[r2SCAN+rVV10] rhombohedral AlCdSbTe (space group R3m), non-spin-polarized: formation enthalpy = -0.36 eV/atom
[HSE06] orthorhombic Ti7Pb9O32 (space group Fmm2), non-spin-polarized: formation enthalpy = -1.75 eV/atom
[r2SCAN] Li3Al2 (space group R-3m): formation enthalpy = -0.19 eV/atom
[PBEsol] Sc4IrIn3 (space group P4/mmm): formation enthalpy = -0.63 eV/atom
[r2SCAN] monoclinic PdCaSi (space group P21/c): formation enthalpy = -0.82 eV/atom
[r2SCAN] tetragonal Ti2Pb3O7 (space group I4/mmm): formation enthalpy = -2.26 eV/atom
[r2SCAN] orthorhombic IrScAs (space group Pnma): formation enthalpy = -1.06 eV/atom
[HSE06] triclinic W4CuLa2RbO16 (space group P1): formation enthalpy = -2.41 eV/atom
[r2SCAN+rVV10] orthorhombic HgRb2Se2 (space group Pbam): formation enthalpy = -1.00 eV/atom
[r2SCAN] tetragonal Al2TiSi (space group I-4m2): formation enthalpy = -0.42 eV/atom
[r2SCAN+rVV10] Cu2ZnSiS4 (space group Pc): formation enthalpy = -0.69 eV/atom
[r2SCAN+rVV10] monoclinic Ba2GeSe4 (space group P21/m): formation enthalpy = -1.60 eV/atom
[r2SCAN+rVV10] MnRh7Se36Cl24 (space group P1): formation enthalpy = -0.49 eV/atom
[HSE06] orthorhombic GaCd3O4 (space group Pmn21): formation enthalpy = -1.23 eV/atom
[PBEsol] hexagonal Cr47C48P (space group P-62m): formation enthalpy = -0.09 eV/atom
[r2SCAN] 1:2 ordered perovskite Ta2MgBa3O9: formation enthalpy = -3.31 eV/atom
[r2SCAN] orthorhombic Zn2Ir2B (space group Cmcm): formation enthalpy = -0.33 eV/atom
[r2SCAN] rhombohedral Sn2Ni2TiSc (space group R3m): formation enthalpy = -0.61 eV/atom
[r2SCAN] C40 TiSi2: formation enthalpy = -0.51 eV/atom; vs experimental value: TiSi2 (Fddd): formation enthalpy -42.9 kcal/mol (298 K)
[r2SCAN] triclinic Mo10Na6O33 (space group P-1): formation enthalpy = -2.14 eV/atom
[r2SCAN] CeMn2Si2 (space group I4/mmm): formation enthalpy = -0.61 eV/atom
[r2SCAN] orthorhombic NiGdO3 (space group Pnma): formation enthalpy = -2.46 eV/atom
[r2SCAN+rVV10] tetragonal InTcHf2 (space group P4/mmm): formation enthalpy = -0.47 eV/atom
[r2SCAN] hexagonal HoLiGe (space group P-62m): formation enthalpy = -0.81 eV/atom
[HSE06] monoclinic Bi2Sr2O5 (space group P21/m): formation enthalpy = -1.95 eV/atom
[r2SCAN+D4] orthorhombic PrO4N (space group Aem2): formation enthalpy = -1.78 eV/atom
[r2SCAN+rVV10] tetragonal Ag2SeF6 (space group P42/mnm): formation enthalpy = -1.47 eV/atom
[r2SCAN] orthorhombic CuY2S (space group Cmcm): formation enthalpy = -1.28 eV/atom
[r2SCAN] tetragonal Ga2Mg6La (space group P4/mmm): formation enthalpy = -0.29 eV/atom
[r2SCAN] Mo20B11P (space group P422), no spin: formation enthalpy = -0.38 eV/atom
[r2SCAN] Sr3P3N7 (space group P2/c): formation enthalpy = -1.17 eV/atom
[r2SCAN+rVV10] orthorhombic Tb2SbSe (space group Pmmn): formation enthalpy = -1.75 eV/atom